Calculated properties

Calculations on Ta2NbSi6 [C222] with LDA yield a DOS within ~0.2 eV of EF of 0.347 states/eV per atom. Calculations on Ti2RhPtGa2 [P-6m2] with v2-sregTM yield a DOS within ~0.2 eV of EF of 0.612 states/eV per atom. Calculations on Ni4TeS3 [Pm] (+0.75% [100] uniaxial strain) with rVV10 yield a DOS within ~0.2 eV of EF of 0.800 states/eV per atom, an E(ε) − E(0) of 0.268 meV atom⁻¹ and a longitudinal stress in uniaxial tension (+) or compression (−) of 0.578 GPa. Calculations on LaRu2Sb2 [I4/mmm] with HSE06 yield a DOS within ~0.2 eV of EF of 0.318 states/eV per atom, a G_Hill of 66.98 GPa, a Young's modulus (Voigt–Reuss–Hill average) of 170.6 GPa, an elastic constant C11 of 213.4 GPa, an elastic constant C12 of 97.16 GPa and an elastic constant C13 of 80.65 GPa. Calculations on Au2Cu2SnBi [I4mm] with PBEsol yield a DOS within ~0.2 eV of EF of 0.312 states/eV per atom. Calculations on Ge7C [Amm2] with PBEsol yield a DOS within ~0.2 eV of EF of 0.137 states/eV per atom. With vdW-DF3-opt2, we obtain for Sn3Si7 [I-4m2] (remark: doubtful: the average over energy may be far from the value at the Fermi level itself, and can even change the other way) a DOS within ~0.2 eV of EF of 0.142 states/eV per atom. With vdW-DF3-opt1, we obtain for TiTaPtAl3 [Amm2] a DOS within ~0.2 eV of EF of 0.467 states/eV per atom. With r2SCAN, we obtain for NbCo3Al2 [P4/mmm] (at 5 GPa) a DOS within ~0.2 eV of EF of 0.442 states/eV per atom. With HSEsol, we obtain for Ti2NiAu [P4mm] (+2.4% biaxial strain in the (100) plane, other dimensions held) a DOS within ~0.2 eV of EF of 0.492 states/eV per atom, an average vF of 4.213 10⁵ m/s, an E(ε) − E(0) of 18.80 meV atom⁻¹ and a mean in-plane stress (negative in compression) of 8.088 GPa. Calculations on γ-TiCu [P4/nmm] (+1.2% biaxial strain in the (100) plane) with optB88-vdW yield a DOS within ~0.2 eV of EF of 0.626 states/eV per atom, an average vF of 3.858 10⁵ m/s, an E(ε) − E(0) of 2.018 meV atom⁻¹ and a mean in-plane stress (negative in compression) of 1.925 GPa. With r²SCAN+SOC, we obtain for Ge5C3 [Cm] (biaxially strained by -1% in the (001) plane) a DOS within ~0.2 eV of EF of 0.110 states/eV per atom. With HSE06, we obtain for Ga2In2N3As [Cm] a DOS within ~0.2 eV of EF of 0.092 states/eV per atom. With LAK, we obtain for MoW2 [Cmme] a DOS within ~0.2 eV of EF of 0.425 states/eV per atom. With optB88-vdW, we obtain for SrSbAs [P3m1] a DOS within ~0.2 eV of EF of 0.211 states/eV per atom. Calculations on Zr4HfRu [P4/mmm] with HSE06 yield a DOS within ~0.2 eV of EF of 0.773 states/eV per atom, a G_Hill of 59.91 GPa, a Young's modulus (Voigt–Reuss–Hill average) of 153.1 GPa, an elastic constant C11 of 235.3 GPa, an elastic constant C12 of 52.58 GPa and an elastic constant C13 of 79.77 GPa. With TPSS, we obtain for Hf2MoSb [P4/mmm] a DOS within ~0.2 eV of EF of 0.684 states/eV per atom and an average vF of 4.264 10⁵ m/s. With LDA, we obtain for TaNi2Ag [P4/mmm] a DOS within ~0.2 eV of EF of 1.068 states/eV per atom and an average vF of 2.391 10⁵ m/s. With PBEsol, we obtain for SrAuSi [P63/mmc] a DOS within ~0.2 eV of EF of 0.689 states/eV per atom, a G_Hill of 32.98 GPa, a Young's modulus (Voigt–Reuss–Hill average) of 85.35 GPa, an elastic constant C11 of 141.1 GPa, an elastic constant C12 of 72.30 GPa and an elastic constant C13 of 37.43 GPa. With TASK, we obtain for Sn5Pb3Si2 [Cm] (on the lattice of Sn5Ge3Si2) a DOS within ~0.2 eV of EF of 0.027 states/eV per atom. With PBEsol, we obtain for L10 TaIr a DOS within ~0.2 eV of EF of 0.723 states/eV per atom and an average vF of 6.476 10⁵ m/s. With r2SCAN, we obtain for ScRh3B2 [P6/mmm] a DOS within ~0.2 eV of EF of 0.393 states/eV per atom, a Drude ħω_p (rms average over x, y and z) of 4.580 eV, a ħω_p,ab of 3.117 eV, a Drude ħω_p (c-axis component) of 6.596 eV, a (ρλ)_avg over directions of 12.68 10⁻¹⁶ Ω m² and a basal-plane ρλ of 25.32 10⁻¹⁶ Ω m². With HSE06, we obtain for Ti3RhPt2 [P4/mmm] a DOS within ~0.2 eV of EF of 0.777 states/eV per atom. With LDA, we obtain for CaMgZn2Al [I-4m2] a DOS within ~0.2 eV of EF of 0.501 states/eV per atom.